Q: What does DFT (LDA) give for the (110) surface plane of rocksalt PbS (10.4 Å thick layer) (remark: doubtful: it includes the strain energy of another functional's geometry)?
A: The surface energy is 0.65 J/m².

Q: What does DFT-HSE06 give for a two-dimensional (2D) nanosheet of ZrS2?
A: The theoretical widest gap near the Fermi level is 1.907 eV and the theoretical gap between filled and empty levels is 1.907 eV.